First-principles data

According to transition-state theory on rev-vdW-DF2//r2SCAN+rVV10, HfCl4 adsorbed on a full inhibitor layer of 1,3-diisopropylimidazol-2-ylidene (bound by IiPr → IiPr*; 1.3 per nm²) on clean (111) facet of Cu (cell footprint 1.48 nm²) (remark: not checked against measurements; it binds more strongly between the inhibitors; rates may be too high at low temperature; with estimated vibrations) has a log10 of the rate constant of molecular desorption in s⁻¹ (150 °C) of 12.3.

According to transition-state theory on rev-vdW-DF2//r2SCAN+rVV10, (cyclopentadienyl)tris(dimethylamido)hafnium adsorbed on chlorinated monoclinic HfO2(-111), with 2.3 terminal Cl and 6.9 bridging Cl per nm² (1.31 nm² cell) (remark: not checked against measurements; includes the strain of a crowded layer) has a log10 of the rate constant of molecular desorption in s⁻¹ (150 °C) of 12.4.